Task: estimate the GGA-PBEsol result for PtPdGeSi (#6).
Answer: mean distance from the Pd site to its 10 nearest neighbours 2.693 Å

Task: estimate the GGA-PBEsol result for Pd4SiGe3 (#6).
Answer: mean distance from the Pd site to its 10 nearest neighbours 2.707 Å